First-principles data

According to r2SCAN+rVV10, CuGaS2(110) [I-42d] with a GaSb(110) [F-43m] overlayer has a work of separation W_sep of 0.531 J/m², a shortest interfacial contact distance of 2.36 Å and an interface dipole Δ of -0.475 eV.